Relaxed structures from a DFT study of these cases:
- an O vacancy with added N near the interface of monoclinic HfO2(001) on amorphous SiO2
- an O vacancy near the interface of monoclinic HfO2(001) on amorphous SiO2

They can include metastable forms and reference structures, such as a clean host or a free molecule. Learned potentials proposed many of the starting structures, and made any amorphous part.

A periodic cell (Hf50NO177Si39, charge +2, net moment 1 μB), relaxed in r2SCAN:
267
Lattice="11.4649 0 0 0.1224 11.5557 0 0 0 26.6217" pbc="T T T"
O 0.531 4.073 0.033
O 10.473 1.835 0.086
O 2.885 8.635 0.075
O 7.939 8.848 0.118
O 3.433 11.308 0.084
O 1.183 6.725 0.202
O 6.111 4.151 0.285
O 2.769 2.282 0.503
O 9.648 5.281 0.547
O 0.588 9.297 0.494
O 7.442 0.251 0.613
Hf 5.67 11.396 0.646
O 5.481 7.005 0.725
Hf 3.57 6.776 0.896
Hf 9.995 9.012 0.956
Hf 0.767 2.226 1.193
Hf 7.729 4.495 1.205
Hf 9.114 0.785 1.378
Hf 4.693 3.184 1.357
Hf 2.392 10.087 1.527
Hf 0.129 5.577 1.56
Hf 6.823 7.995 1.665
O 1.173 0.303 1.77
O 8.279 2.688 1.793
O 3.593 4.908 1.75
O 5.838 9.728 1.886
O 10.63 7.353 2.005
O 5.458 1.451 2.361
O 10.116 10.69 2.398
O 0.902 3.764 2.53
O 7.739 6.162 2.453
O 3.272 8.345 2.557
O 10.8 1.745 2.727
O 8.606 8.666 2.734
O 6.277 4.031 2.804
O 1.64 6.262 2.846
O 3.832 10.961 2.778
O 3.52 2.846 3.219
O 10.322 5.11 3.234
O 8.123 0.552 3.281
O 1.227 9.725 3.266
O 5.865 7.569 3.482
Hf 7.115 2.287 3.645
Hf 0.319 11.546 3.628
Hf 2.609 4.614 3.676
Hf 9.489 6.958 3.69
Hf 4.815 9.341 3.724
Hf 3.956 1.048 4.004
Hf 10.854 3.347 4.12
Hf 6.304 5.685 4.144
Hf 1.756 7.926 4.107
Hf 8.652 10.301 4.082
O 1.918 0.786 4.408
O 8.843 3.028 4.487
O 4.307 5.376 4.492
O 6.641 10.012 4.467
O 11.211 7.547 4.578
O 5.846 1.301 5.035
O 1.291 3.627 5.1
O 8.202 5.914 5.109
O 10.53 10.535 5.05
O 3.627 8.238 5.156
O 11.124 1.453 5.334
O 4.35 10.716 5.342
O 6.577 3.768 5.362
O 2.046 6.069 5.435
O 8.933 8.373 5.4
O 3.573 2.055 5.901
O 1.343 8.968 5.923
O 8.265 11.288 5.948
O 10.487 4.372 5.956
O 5.948 6.598 6.052
Hf 1.571 1.735 6.259
Hf 8.477 4.04 6.282
Hf 10.842 8.611 6.33
Hf 6.26 10.951 6.277
Hf 3.916 6.356 6.361
Hf 9.9 0.396 6.688
Hf 5.296 2.741 6.68
Hf 3.086 9.656 6.718
Hf 0.759 5.055 6.768
Hf 7.685 7.342 6.77
O 2.11 11.445 7.04
O 8.953 2.213 7.128
O 6.704 9.114 7.127
O 4.391 4.552 7.185
O 11.287 6.845 7.257
O 6.193 1.05 7.67
O 1.644 3.364 7.728
O 10.852 10.263 7.658
O 8.561 5.633 7.759
O 3.982 7.96 7.766
O 0.074 1.296 7.948
O 7.003 3.605 7.94
O 4.761 10.518 7.917
O 2.432 5.917 8.058
O 9.327 8.168 8.095
O 4.263 2.44 8.536
O 1.984 9.305 8.513
O 8.821 0.065 8.579
O 11.109 4.698 8.633
O 6.632 7.006 8.709
Hf 7.907 1.849 8.857
Hf 5.627 8.782 8.925
Hf 1.052 11.115 8.864
Hf 3.311 4.209 8.974
Hf 10.226 6.495 9.064
Hf 4.645 0.597 9.248
Hf 7.08 5.134 9.29
Hf 0.154 2.882 9.363
Hf 2.462 7.566 9.424
Hf 9.37 9.805 9.371
O 2.674 0.259 9.658
O 7.367 9.519 9.759
O 9.606 2.461 9.868
O 0.491 7.131 9.927
O 5.139 4.904 9.967
O 11.227 10.133 10.224
O 6.576 0.77 10.277
O 1.997 3.16 10.317
O 4.356 7.726 10.399
O 0.424 0.988 10.546
O 7.296 3.27 10.491
O 8.798 5.434 10.476
O 5.072 10.23 10.47
O 2.787 5.572 10.64
O 9.69 7.92 10.855
O 4.318 1.623 11.052
O 2.09 8.86 11.127
O 11.207 3.911 11.253
O 8.921 10.797 11.261
Hf 6.949 10.63 11.446
Hf 2.298 1.179 11.527
Hf 9.194 3.611 11.572
Hf 4.548 5.905 11.691
Hf 0.168 8.256 11.746
Hf 6.091 2.252 11.793
N 6.566 6.676 11.93
O 6.887 7.984 11.918
Hf 3.846 9.423 11.911
Hf 10.735 11.509 11.855
Hf 1.526 4.543 12.049
Hf 8.678 6.93 12.434
O 3.116 11.145 12.362
O 1.471 6.815 12.542
O 4.979 3.85 12.555
O 10.989 9.816 12.74
O 7.182 0.732 12.83
O 9.619 1.666 12.764
O 2.533 2.847 12.839
O 7.62 3.124 13.021
O 3.939 7.69 13.045
O 5.584 10.433 13.049
O 0.735 0.622 13.084
O 9.361 4.994 13.11
O 3.235 5.363 13.322
O 10.63 7.03 13.272
O 4.772 1.535 13.602
Si 8.235 1.741 13.635
Si 3.969 3.027 13.588
Si 2.655 6.857 13.644
O 0.484 4.669 13.706
Si 10.65 5.53 14.021
O 1.604 9.794 14.247
Si 5.215 11.533 14.22
O 8.242 7.33 14.311
Si 0.908 11.299 14.442
O 4.025 10.866 15.045
O 10.861 11.138 15.042
O 3.807 3.428 15.091
O 2.187 7.374 15.097
O 8.193 1.707 15.248
O 6.2 0.211 15.351
O 1.681 0.431 15.614
O 10.398 5.349 15.595
Si 1.568 8.809 15.562
O 8.939 9.39 15.745
Si 8.327 7.873 15.826
O 11.482 8.749 15.988
Si 10.399 9.972 16.09
Si 6.89 1.373 16.23
Si 2.999 11.086 16.272
O 5.964 2.703 16.394
O 6.841 7.851 16.423
Si 4.571 3.549 16.507
O 4.759 5.133 16.724
O 2.448 9.601 16.678
O 9.187 7.058 16.953
Si 10.333 5.931 17.116
O 3.532 0.321 17.499
O 0.289 6.588 17.519
O 10.434 10.608 17.55
O 3.526 2.962 17.573
O 4.63 7.687 17.632
O 7.211 0.78 17.691
Si 6.128 8.313 17.79
O 6.342 9.904 17.847
Si 4.272 6.124 17.921
O 2.704 5.978 18.186
O 10.054 4.822 18.296
Si 3.12 1.631 18.385
O 1.546 1.548 18.708
Si 7.061 11.071 18.711
Si 1.291 6.446 18.784
Si 10.127 10.685 19.13
O 5.119 5.615 19.196
O 6.71 7.707 19.188
O 8.513 10.682 19.329
O 1.445 7.844 19.556
O 10.716 0.465 19.676
O 4.025 1.669 19.7
Si 10.787 4.475 19.745
O 0.682 5.349 19.795
Si 0.458 1.508 19.922
O 10.812 9.425 19.884
O 5.993 11.341 19.887
O 11.197 2.938 19.951
Si 6.222 6.425 20.05
O 7.48 5.481 20.358
Si 0.801 8.993 20.47
O 1.856 10.232 20.468
Si 4.882 0.757 20.713
O 9.865 4.849 21.02
O 1.281 1.097 21.281
O 5.92 1.699 21.5
O 5.486 6.801 21.456
O 3.748 0 21.624
Si 8.385 5.012 21.612
Si 2.255 11.297 21.64
O 5.252 4.171 21.952
O 0.614 8.513 22.013
O 7.785 3.595 22.186
Si 6.284 2.992 22.37
Si 5.046 5.673 22.532
O 8.33 6.174 22.766
O 3.547 5.795 23.062
O 1.742 10.633 23.056
Si 0.776 9.339 23.394
O 5.991 5.795 23.846
O 6.053 2.469 23.898
O 10.795 9.794 23.946
Si 7.376 6.568 24.03
O 10.117 0.684 24.313
O 1.682 4.712 24.337
O 7.096 8.131 24.285
O 11.241 2.97 24.393
Si 3.208 5.163 24.519
O 8.284 10.38 24.486
O 3.518 1.405 24.572
O 1.345 8.384 24.574
O 10.668 5.473 24.755
Si 9.812 10.744 24.783
Si 4.792 2.414 24.879
O 4.101 3.864 24.924
Si 0.317 4.35 25.041
Si 11.078 1.6 25.183
Si 7.272 9.396 25.288
O 8.099 5.992 25.38
O 1.109 1.06 25.675
O 3.46 6.213 25.67
O 5.938 10.185 25.707
Si 9.662 6.188 25.788
Si 2.746 1.076 25.96
O 10.121 7.699 26.01
Si 1.386 8.203 26.17
O 5.197 1.811 26.358
O 9.972 10.757 26.411

A periodic cell (Hf50NO177Si39, charge +1), relaxed in r2SCAN:
267
Lattice="11.4649 0 0 0.1224 11.5557 0 0 0 26.6217" pbc="T T T"
O 0.533 4.08 0.043
O 10.482 1.839 0.097
O 2.881 8.644 0.082
O 7.94 8.848 0.118
O 3.442 11.32 0.088
O 1.175 6.732 0.201
O 6.132 4.162 0.295
O 2.774 2.295 0.511
O 9.645 5.292 0.538
O 0.587 9.307 0.505
O 7.446 0.261 0.611
O 5.467 7.02 0.738
Hf 5.674 11.406 0.671
Hf 3.557 6.784 0.925
Hf 9.995 9.017 0.971
Hf 0.772 2.234 1.21
Hf 7.745 4.495 1.226
Hf 9.117 0.788 1.391
Hf 4.71 3.193 1.374
Hf 2.4 10.098 1.539
Hf 0.13 5.583 1.572
Hf 6.823 7.996 1.674
O 1.181 0.313 1.774
O 8.296 2.69 1.804
O 3.602 4.908 1.75
O 5.857 9.739 1.897
O 10.627 7.355 2.005
O 5.465 1.453 2.362
O 10.122 10.693 2.4
O 0.907 3.773 2.537
O 7.743 6.168 2.458
O 3.282 8.355 2.56
O 10.806 1.748 2.738
O 8.611 8.67 2.737
O 6.288 4.029 2.815
O 1.66 6.273 2.829
O 3.847 10.968 2.778
O 3.535 2.856 3.23
O 10.323 5.115 3.235
O 8.125 0.552 3.281
O 1.237 9.734 3.268
O 5.874 7.579 3.486
Hf 0.204 -0.001 3.644
Hf 7.13 2.294 3.669
Hf 2.615 4.623 3.687
Hf 9.492 6.966 3.707
Hf 4.827 9.351 3.739
Hf 3.966 1.055 4.02
Hf 10.853 3.352 4.141
Hf 1.763 7.934 4.116
Hf 8.659 10.305 4.096
Hf 6.313 5.693 4.159
O 1.929 0.785 4.41
O 8.846 3.031 4.504
O 4.316 5.394 4.479
O 6.65 10.008 4.483
O 11.219 7.559 4.569
O 5.859 1.312 5.037
O 1.301 3.631 5.097
O 8.211 5.923 5.114
O 10.538 10.544 5.051
O 3.635 8.249 5.154
O 11.137 1.456 5.342
O 4.364 10.723 5.349
O 6.587 3.785 5.375
O 2.056 6.074 5.419
O 8.944 8.38 5.405
O 3.587 2.043 5.907
O 1.352 8.974 5.92
O 8.273 11.307 5.938
O 10.49 4.377 5.96
O 5.953 6.617 6.052
Hf 1.584 1.731 6.278
Hf 8.472 4.056 6.322
Hf 10.851 8.61 6.345
Hf 6.271 10.96 6.297
Hf 3.921 6.364 6.367
Hf 9.907 0.397 6.704
Hf 5.309 2.757 6.701
Hf 3.096 9.654 6.735
Hf 0.774 5.046 6.77
Hf 7.691 7.35 6.793
O 8.98 2.225 7.137
O 4.366 4.547 7.144
O 2.127 11.445 7.056
O 11.304 6.842 7.236
O 6.744 9.147 7.17
O 6.2 1.053 7.668
O 1.648 3.343 7.712
O 10.864 10.267 7.655
O 8.563 5.654 7.759
O 3.996 7.963 7.763
O 4.769 10.521 7.926
O 0.086 1.279 7.956
O 7.012 3.608 7.967
O 2.426 5.927 8.047
O 9.342 8.177 8.097
O 4.267 2.448 8.538
O 1.98 9.292 8.508
O 8.791 0.045 8.566
O 11.161 4.692 8.62
O 6.643 7.032 8.708
Hf 7.922 1.876 8.86
Hf 1.055 11.098 8.878
Hf 3.333 4.239 8.988
Hf 5.631 8.795 8.953
Hf 10.237 6.477 9.058
Hf 4.645 0.617 9.251
Hf 0.188 2.878 9.366
Hf 7.092 5.196 9.401
Hf 2.443 7.547 9.447
Hf 9.342 9.799 9.392
O 2.686 0.243 9.676
O 9.649 2.409 9.874
O 5.087 4.913 9.874
O 7.359 9.47 9.874
O 0.471 7.133 9.951
O 11.194 10.125 10.22
O 6.581 0.815 10.256
O 2.045 3.158 10.309
O 9.032 5.326 10.368
O 4.326 7.772 10.377
O 0.452 0.971 10.546
O 7.345 3.271 10.497
O 5.075 10.264 10.48
O 2.824 5.608 10.637
O 9.613 7.899 10.88
O 4.341 1.615 11.07
O 2.048 8.899 11.121
O 11.282 3.854 11.269
O 8.914 10.846 11.263
Hf 6.936 10.735 11.44
Hf 2.312 1.198 11.534
Hf 9.257 3.603 11.554
N 6.819 5.846 11.588
Hf 4.743 6.039 11.677
Hf 6.11 2.329 11.801
O 6.556 7.336 11.805
Hf 0.101 8.247 11.767
Hf 10.737 11.526 11.849
Hf 3.795 9.465 11.888
Hf 1.609 4.577 12.029
Hf 8.544 6.804 12.396
O 3.133 11.188 12.419
O 1.473 6.866 12.545
O 4.978 3.814 12.587
O 10.988 9.843 12.749
O 7.171 0.778 12.841
O 9.634 1.652 12.794
O 2.534 2.854 12.851
O 7.656 3.15 13.029
O 5.617 10.422 13.049
O 0.731 0.633 13.089
O 9.414 4.971 13.096
O 3.946 7.794 13.056
O 3.32 5.437 13.273
O 10.576 7.053 13.266
O 4.75 1.506 13.649
Si 8.245 1.765 13.643
Si 3.973 2.999 13.6
Si 2.69 6.899 13.609
O 0.548 4.735 13.684
Si 10.688 5.557 13.986
O 1.614 9.796 14.242
Si 5.22 11.507 14.226
O 8.119 7.264 14.262
Si 0.916 11.298 14.434
O 3.791 3.453 15.09
O 2.221 7.376 15.087
O 4.057 10.81 15.073
O 10.883 11.128 15.072
O 8.188 1.718 15.26
O 6.212 0.191 15.355
Si 1.577 8.797 15.543
O 1.711 0.433 15.592
O 10.428 5.344 15.564
O 8.947 9.329 15.634
Si 8.281 7.838 15.759
O 11.486 8.707 15.949
Si 10.391 9.915 16.045
Si 6.883 1.367 16.226
Si 3.004 11.07 16.265
O 5.944 2.691 16.395
O 6.812 7.884 16.401
Si 4.558 3.549 16.5
O 4.764 5.129 16.745
O 2.419 9.6 16.684
O 9.13 7.015 16.892
Si 10.304 5.918 17.076
O 3.522 0.312 17.501
O 0.226 6.611 17.535
O 10.354 10.495 17.532
O 3.508 2.962 17.564
O 4.606 7.692 17.619
O 7.201 0.781 17.696
Si 6.103 8.32 17.773
Si 4.237 6.132 17.912
O 6.31 9.911 17.857
O 2.662 5.99 18.139
O 10.025 4.798 18.251
Si 3.099 1.629 18.367
O 1.521 1.552 18.679
Si 7.037 11.077 18.713
Si 1.253 6.431 18.769
Si 10.091 10.639 19.109
O 5.045 5.643 19.221
O 6.684 7.7 19.168
O 8.481 10.671 19.343
O 10.703 0.427 19.604
O 1.412 7.804 19.586
O 3.988 1.676 19.695
Si 10.751 4.448 19.7
O 0.664 5.295 19.753
Si 0.422 1.487 19.879
O 11.134 2.904 19.919
O 10.78 9.399 19.897
O 5.971 11.359 19.89
Si 6.183 6.434 20.045
O 7.434 5.474 20.334
Si 0.771 8.969 20.48
O 1.83 10.206 20.462
Si 4.848 0.768 20.707
O 9.831 4.848 20.971
O 1.237 1.077 21.244
O 5.873 1.717 21.503
O 5.479 6.822 21.464
O 3.712 0.001 21.609
Si 8.357 5.016 21.58
Si 2.22 11.288 21.622
O 5.234 4.193 21.964
O 0.591 8.504 22.028
O 7.764 3.6 22.164
Si 6.261 3.005 22.37
Si 5.04 5.697 22.545
O 8.315 6.186 22.726
O 1.715 10.638 23.044
O 3.545 5.824 23.083
Si 0.757 9.343 23.401
O 5.996 5.819 23.847
O 6.055 2.48 23.899
O 10.776 9.799 23.946
Si 7.386 6.59 24.01
O 10.124 0.692 24.322
O 1.695 4.698 24.346
O 7.108 8.153 24.272
O 11.239 2.978 24.405
Si 3.212 5.177 24.539
O 8.276 10.403 24.497
O 3.522 1.425 24.581
O 1.339 8.402 24.584
O 10.688 5.49 24.756
Si 9.806 10.755 24.795
Si 4.799 2.429 24.891
O 4.121 3.885 24.928
Si 0.325 4.356 25.053
Si 11.084 1.607 25.196
O 8.121 6.01 25.345
Si 7.27 9.408 25.297
O 1.118 1.066 25.674
O 3.452 6.225 25.69
O 5.936 10.191 25.72
Si 9.674 6.204 25.784
Si 2.754 1.09 25.971
O 10.129 7.715 26.008
Si 1.381 8.214 26.181
O 5.206 1.827 26.365
O 9.973 10.762 26.418

A periodic cell (Hf50NO177Si39, charge +2, net moment 1 μB), relaxed in r2SCAN:
267
Lattice="11.4649 0 0 0.1224 11.5557 0 0 0 26.6217" pbc="T T T"
O 0.534 4.08 0.034
O 10.476 1.842 0.087
O 2.887 8.644 0.074
O 7.944 8.853 0.117
O 3.436 11.318 0.085
O 1.186 6.732 0.204
O 6.118 4.161 0.287
O 2.773 2.292 0.505
O 9.648 5.288 0.541
O 0.591 9.305 0.496
O 7.444 0.263 0.602
Hf 5.674 11.404 0.647
O 5.484 7.021 0.715
Hf 3.574 6.785 0.895
Hf 9.998 9.016 0.958
Hf 0.77 2.233 1.194
Hf 7.736 4.499 1.208
Hf 9.116 0.787 1.375
Hf 4.698 3.192 1.357
Hf 2.396 10.094 1.527
Hf 0.131 5.583 1.56
Hf 6.826 8.001 1.663
O 1.177 0.31 1.771
O 8.284 2.691 1.795
O 3.6 4.918 1.753
O 5.853 9.741 1.895
O 10.632 7.357 2.007
O 5.459 1.458 2.357
O 10.118 10.695 2.398
O 0.905 3.77 2.53
O 7.741 6.168 2.452
O 3.275 8.352 2.556
O 10.802 1.749 2.728
O 8.609 8.668 2.738
O 6.282 4.036 2.806
O 1.641 6.267 2.847
O 3.836 10.965 2.779
O 3.524 2.853 3.22
O 10.321 5.113 3.231
O 8.114 0.548 3.272
O 1.229 9.731 3.264
O 5.859 7.571 3.472
Hf 7.118 2.291 3.644
Hf 0.321 11.551 3.628
Hf 2.614 4.622 3.677
Hf 9.492 6.962 3.695
Hf 4.819 9.346 3.725
Hf 3.958 1.054 4.004
Hf 10.858 3.351 4.119
Hf 6.309 5.694 4.143
Hf 1.757 7.933 4.106
Hf 8.654 10.306 4.083
O 1.921 0.786 4.411
O 8.846 3.027 4.488
O 4.313 5.382 4.494
O 6.646 9.992 4.489
O 11.214 7.553 4.579
O 5.847 1.306 5.029
O 10.53 10.539 5.049
O 1.295 3.63 5.098
O 8.204 5.917 5.109
O 3.628 8.246 5.155
O 11.127 1.454 5.335
O 4.358 10.721 5.346
O 6.581 3.775 5.362
O 2.052 6.074 5.435
O 8.94 8.375 5.413
O 3.575 2.057 5.903
O 1.346 8.978 5.919
O 8.265 11.31 5.932
O 10.491 4.378 5.952
O 5.952 6.632 6.045
Hf 1.573 1.737 6.263
Hf 8.482 4.044 6.278
Hf 10.849 8.613 6.338
Hf 6.267 10.96 6.282
Hf 3.921 6.367 6.36
Hf 9.902 0.391 6.685
Hf 5.296 2.752 6.675
Hf 3.089 9.66 6.721
Hf 0.765 5.054 6.767
Hf 7.69 7.347 6.784
O 8.967 2.216 7.131
O 2.118 11.45 7.052
O 4.394 4.564 7.177
O 6.761 9.151 7.193
O 11.293 6.847 7.256
O 6.19 1.063 7.657
O 1.647 3.363 7.724
O 10.851 10.269 7.657
O 8.562 5.639 7.751
O 3.99 7.969 7.768
O 0.075 1.292 7.949
O 7.011 3.609 7.937
O 4.77 10.518 7.92
O 2.428 5.926 8.06
O 9.33 8.167 8.12
O 4.271 2.459 8.54
O 1.972 9.298 8.504
O 8.772 0.031 8.567
O 11.119 4.694 8.628
O 6.63 7.001 8.711
Hf 7.916 1.852 8.846
Hf 5.633 8.788 8.939
Hf 1.041 11.106 8.866
Hf 3.334 4.236 8.984
Hf 10.232 6.488 9.067
Hf 4.632 0.614 9.238
Hf 7.093 5.125 9.297
Hf 0.176 2.883 9.358
Hf 2.446 7.566 9.428
Hf 9.335 9.796 9.402
O 2.671 0.245 9.667
O 9.627 2.435 9.87
O 5.141 4.941 9.934
O 0.481 7.133 9.944
O 7.357 9.4 9.941
O 6.566 0.809 10.243
O 11.191 10.125 10.222
O 2.025 3.157 10.31
O 8.867 5.406 10.435
O 4.331 7.761 10.389
O 0.429 0.979 10.54
O 7.32 3.269 10.473
O 5.07 10.26 10.471
O 2.831 5.578 10.643
O 9.659 7.897 10.901
O 4.326 1.606 11.06
O 2.059 8.905 11.114
O 11.248 3.901 11.257
O 8.905 10.863 11.253
Hf 6.928 10.743 11.439
Hf 2.297 1.189 11.525
Hf 9.228 3.599 11.556
Hf 4.647 6.016 11.69
Hf 6.085 2.326 11.789
O 6.586 7.198 11.833
Hf 0.141 8.268 11.761
Hf 3.805 9.47 11.894
Hf 10.727 11.527 11.854
Hf 1.588 4.556 12.028
N 6.758 5.853 12.086
Hf 8.687 6.813 12.448
O 3.127 11.183 12.412
O 1.479 6.859 12.532
O 4.937 3.791 12.582
O 10.966 9.835 12.745
O 7.161 0.793 12.829
O 9.618 1.677 12.776
O 2.513 2.837 12.847
O 7.64 3.167 13.009
O 3.946 7.772 13.049
O 5.617 10.412 13.045
O 0.728 0.627 13.076
O 9.454 4.958 13.117
O 3.3 5.432 13.275
O 10.622 7.029 13.3
O 4.737 1.485 13.641
Si 8.229 1.782 13.638
Si 3.949 2.968 13.607
Si 2.675 6.897 13.621
O 0.584 4.707 13.713
Si 10.729 5.523 14.029
O 8.165 7.371 14.245
O 1.604 9.791 14.234
Si 5.221 11.495 14.232
Si 0.922 11.303 14.432
O 3.765 3.432 15.091
O 2.198 7.378 15.087
O 4.062 10.787 15.071
O 10.886 11.148 15.06
O 8.177 1.736 15.249
O 6.222 0.188 15.346
Si 1.563 8.805 15.549
O 1.73 0.435 15.576
O 10.45 5.324 15.595
O 8.941 9.388 15.695
Si 8.301 7.886 15.777
O 11.472 8.733 15.956
Si 10.399 9.961 16.071
Si 6.877 1.37 16.226
Si 3.012 11.068 16.266
O 5.928 2.686 16.379
O 6.824 7.878 16.394
Si 4.543 3.545 16.499
O 4.748 5.127 16.722
O 2.415 9.604 16.682
O 9.159 7.033 16.873
Si 10.323 5.932 17.1
O 3.534 0.316 17.492
O 0.25 6.627 17.539
O 10.407 10.569 17.543
O 3.503 2.961 17.573
O 4.619 7.687 17.611
O 7.2 0.784 17.69
Si 6.115 8.317 17.772
O 6.326 9.907 17.847
Si 4.251 6.127 17.907
O 2.678 5.992 18.153
O 10.036 4.826 18.278
Si 3.106 1.623 18.377
O 1.531 1.53 18.692
Si 7.047 11.074 18.709
Si 1.274 6.449 18.781
Si 10.111 10.667 19.123
O 5.084 5.625 19.195
O 6.703 7.694 19.161
O 8.497 10.676 19.327
O 1.441 7.83 19.579
O 10.704 0.449 19.657
O 4.007 1.667 19.694
Si 10.772 4.467 19.724
O 0.676 5.328 19.773
Si 0.44 1.498 19.904
O 11.172 2.926 19.923
O 10.799 9.411 19.883
O 5.981 11.345 19.887
Si 6.205 6.424 20.036
O 7.46 5.474 20.339
Si 0.788 8.987 20.477
O 1.841 10.229 20.468
Si 4.866 0.76 20.709
O 9.852 4.848 20.998
O 1.261 1.097 21.267
O 5.484 6.809 21.447
O 5.9 1.706 21.496
O 3.731 0.003 21.62
Si 8.373 5.013 21.592
Si 2.238 11.3 21.635
O 5.246 4.181 21.953
O 0.599 8.516 22.021
O 7.777 3.597 22.172
Si 6.276 2.997 22.364
Si 5.045 5.686 22.529
O 8.323 6.18 22.742
O 3.547 5.808 23.063
O 1.728 10.641 23.054
Si 0.767 9.345 23.398
O 5.992 5.812 23.84
O 6.055 2.474 23.894
Si 7.382 6.578 24.015
O 10.787 9.797 23.953
O 10.121 0.691 24.315
O 1.69 4.705 24.337
O 7.109 8.143 24.276
O 11.238 2.978 24.395
Si 3.212 5.169 24.519
O 8.28 10.396 24.492
O 3.519 1.416 24.572
O 1.345 8.393 24.576
O 10.681 5.487 24.754
Si 9.81 10.753 24.788
Si 4.796 2.422 24.878
O 4.112 3.875 24.924
Si 0.323 4.356 25.041
Si 11.08 1.609 25.185
Si 7.274 9.402 25.288
O 8.11 6 25.36
O 1.112 1.071 25.677
O 3.458 6.22 25.671
O 5.937 10.184 25.712
Si 9.668 6.197 25.782
Si 2.75 1.087 25.961
O 10.127 7.707 26.011
Si 1.387 8.211 26.171
O 5.201 1.821 26.356
O 9.972 10.765 26.415
